{"formula": "trigonal GeAs₄STe₆", "sg": "P3̄m1, No. 164", "xc": "HSE06", "calculated electronic band gap [eV]": 0.50}
{"formula": "MgIrNiGa", "sg": "F-43m", "xc": "r2SCAN", "bulk elastic modulus [GPa]": 171}
{"formula": "tetragonal AgNb₄", "sg": "I4/m, No. 87", "xc": "BEEF-vdW", "ΔE_f [eV/atom]": 0.20}
{"formula": "trigonal TiN₂O₆F₂", "sg": "P3̄m1, No. 164", "xc": "HSE06+D3", "volume [Å3/atom]": 11.0}
{"formula": "tetragonal CSe₂", "sg": "P4₂/mnm, No. 136", "case": "under 0.5 GPa", "xc": "HSE12s", "calculated min. direct gap [eV]": 2.781}
{"formula": "tetragonal AuTlSe", "sg": "P4/nmm, No. 129", "xc": "BEEF-vdW", "remark": "doubtful: it relaxed to a cell whose proportions differ from the given one's by over 8%", "ΔE_f [eV/atom]": -0.11}
{"formula": "HfZrI4Cl2", "sg": "C2", "case": "+1% biaxial strain in the (001) plane", "xc": "optB88-vdW", "volume [Å3/atom]": 33.8}
{"formula": "hexagonal Co₂Nb", "sg": "P6₃/mmc, No. 194", "case": "(101̄0)-plane biaxial strain: -3%", "xc": "HSE06", "remark": "doubtful: the reference from which the result counts may be unsound", "energy relative to the unstrained structure [meV/atom]": -8.009, "average in-plane stress (σ_xx + σ_yy)/2 (tensile > 0) [GPa]": -3.043}
{"formula": "tetragonal NiTa₃W₂", "sg": "P4/mmm, No. 123", "xc": "HSE06", "calculated electronic band gap [eV]": 0.00}
{"formula": "Nb3Si5C6Ge2", "sg": "P3m1", "xc": "r2SCAN+rVV10", "density of states N(E) averaged over approximately E_F ± 0.4 eV [states/eV per atom]": 0.313}
{"formula": "trigonal IrBaSiO₆", "sg": "P312, No. 149", "xc": "r2SCAN+rVV10", "calculated electronic band gap [eV]": 0.00}
{"formula": "elpasolite YbNaCs₂Cl₆", "case": "(001)-plane biaxial strain: +2.4%", "xc": "r2SCAN", "remark": "doubtful: two programs disagree under PBEsol", "energy relative to the unstrained structure [meV/atom]": 4.275}